Computed values

Calculations on ZnIn₂SnO₆ (R3) with r²SCAN with the gap of HSE06, with independent particles yield a n_max at 633 nm of 2.05.